Task: estimate the r2SCAN+rVV10 result for a freestanding (100) film of cubic-phase CeO2 (fluorite, space group Fm-3m) with a thickness of 6 cation layers (with 1 × (O replaced by NH) on each face per 29 Å² cell) (remark: not checked against measurements).
Answer: surface stress f_xx (x along the 5.43 Å cell edge, tensile > 0) 1.02 N/m, surface stress σ_s perpendicular to the 5.43 Å cell vector (negative if compressive) 1.02 N/m and magnitude of the surface shear stress along the 5.43 Å cell edge 3.43 N/m